First-principles data

* fluorinated monoclinic HfO2(-111) with a surface F density of 18.3 × 10¹⁴ cm⁻², surface F atom (bonded to Hf; 0.5 Å below the adsorbate-free surface's top heavy atom) beside intact adsorbed acetic acid, coverage 0.76 per nm²: r2SCAN+rVV10 (remark: the surface is metastable, as it has a lower form; a bond of the surface opens) bond length F-Hf 1.91 Å